DFT results

r²SCAN predicts that MnFe2Ni4Sb4 in P-42m has an E_f of -0.14 eV atom⁻¹.
r²SCAN gives Au1 Cl1 N2 Sr4 in P2/m an E_f of -1.20 eV atom⁻¹.
In experiments on Mg3As2 (cubic, Ia-3), the formation enthalpy is -421 kJ/mol, or -0.873 eV/atom. r²SCAN predicts that beta-magnesium arsenide in P-3m1 has an E_f of -0.77 eV atom⁻¹.
r²SCAN gives TlSe-type KInS2 in I4/mcm an E_f of -1.14 eV atom⁻¹.